pair of neutral Y and Ag atoms in vacuum, lowest electronic state found, relative to the separate atoms; scalar-relativistic LDA (remark: not checked against measurements); pair potential V(r) at r = 0.3 Å 10822.5 eV; pair potential V(r) at r = 0.35 Å 7393.0 eV; pair potential V(r) at r = 0.4 Å 5192.7 eV; pair potential V(r) at r = 0.45 Å 3654.5 eV; pair potential V(r) at r = 0.5 Å 2653.3 eV; pair potential V(r) at r = 0.6 Å 1511.2 eV